Computed values

formula & space group & case & functional & remark & calculated bandgap energy [eV] & observed \\
\hline
Al$_4$AsPSb$_2$ & Pmm2 & - & HISS & - & 1.81 & - \\
YNb$_2$Ru$_3$ intermetallic & P4/mmm & - & HSE06 & - & 0.00 & - \\
orthorhombic Ag$_3$Sn & - & - & MS-B86bl & - & 0.00 & band gap = 0 eV (a metal, no gap) \\
C$_4$GePb$_2$Si$_3$ & R3m & at a pressure of 6 GPa & optB88-vdW & - & 0.00 & - \\
Cs4Au2PAs & Amm2 & - & r²SCAN+D4 & - & 1.03 & - \\
SnCGeSi5 & Pmm2 & +6.75% shear strain between [001] and [010] & r²SCAN+D3(BJ) & - & 0.00 & - \\
Cu2CdSiSTe2Se & Cm & +2.4% shear strain between [100] and [010] & evGW0@r²SCAN & - & 0.99 & - \\
Sc2IrPd & P4/mmm & - & r²SCAN+SOC & - & 0.00 & - \\
Ga2TeSSe & Cc & - & LC-ωPBE & - & 7.13 & - \\
nickel lead oxide (Ni$_2$PbO$_4$) & Fd-3m & - & PBEsol+DMFT & - & 0.83 & - \\
Zr$_3$Pt$_2$ intermetallic & P-3m1 & - & HSE06 & - & 0.00 & - \\
Br$_5$CaClRe & P1 & - & r2SCAN & not the ground state & 1.56 & - \\
SnGeSe4 & C2 & -3% uniaxial strain along [100] & r²SCANh & - & 2.41 & - \\
RuPtCoNi$_5$ intermetallic & P4/mmm & - & WC & - & 0.00 & - \\
platinum tin selenide (PtSnSe) & Pca2$_1$ & - & CAM-B3LYP & - & 2.84 & - \\
BeZn4S4Te & R3m & -2.4% uniaxial strain along [11-20] & optB86b-vdW & - & 0.00 & - \\
Bi$_2$SSb$_2$SeTe$_4$ & Cm & uniaxially strained by +2% along [001] & r²SCAN+D4 & - & 0.51 & - \\
Mg$_2$CoSn intermetallic & P6$_3$/mmc & - & HSE06 & - & 0.00 & - \\
Sc2InYN4 & P4mm & - & ωB97X & - & 6.16 & - \\
O$_3$SbY & R3m & - & M06-HF & - & 10.73 & - \\
bismuth sesquioxide & Fdd2 & - & HSE06 & - & 2.50 & Bi2O3 (phase not stated): band gap = 2.8 eV (n-type electrode) \\
ordered Si$_{0.125}$Ge$_{0.875}$ & Pmm2 & - & PBEsol & doubtful: the gap is so narrow that the bands may be crossed or inverted & 0.14 & - \\
beryllium zinc telluride (BeZnTe$_2$) & R3m & - & r2SCAN & - & 2.19 & - \\
mercury zinc telluride (Hg$_2$ZnTe$_3$) & Imm2 & - & HSE06 & - & 0.58 & - \\
sodium strontium iridium hydride (NaSrIrH$_6$) & P3m1 & - & HSE06 & - & 4.09 & - \\
ordered Ta$_{0.5}$Nb$_{0.5}$As$_2$ & P1 & - & PBEsol+DMFT & - & 0.00 & - \\
ScPdAg intermetallic & P6$_3$/mmc & - & HSE06 & - & 0.00 & - \\
dilithium metasilicate & Cc & - & r²SCAN+D3(BJ)-ATM & - & 6.02 & - \\
AlGeSb & R-3m & using the GaGeSb cell parameters & HSE06 & - & 0.00 & - \\
TaNb3As4 & C2 & - & HSE06 & - & 0.00 & - \\
aluminum gallium arsenide (Al$_2$GaAs$_3$) & R3 & - & TPSS & - & 1.16 & - \\
BrLa$_3$O$_4$ & P4/mmm & - & PBEsol & - & 2.80 & - \\